First-principles data

At the transition-state theory on r2SCAN+rVV10 (no better than guessing on published processes) level, the initial uptake of tetrakis(dimethylamido)zirconium after the inhibitor bis(dimethylamino)dimethylsilane (100 Pa; a layer with a one-molecule gap in each cell wherever it stays) on bare W(110) versus amorphous SiO2 with 4.1 OH per nm² (precursor at 10 Pa) (remark: this method missed its lab check on sticking probabilities; first steps on ideal surfaces, not a film's selectivity; one patch of a glass that a learned potential made; the slab has a lower form; this approach missed its lab check on selectivity; uptake on SiO2 may be too high; uptake on W(110) may be too high) shows a log10(R_W(110)/R_SiO2) for uptake at 150 °C of 0.0, a log10(R_W(110)/R_SiO2) for uptake at 250 °C of 0.0 and a log10(R_W(110)/R_SiO2) for uptake at 350 °C of 0.0.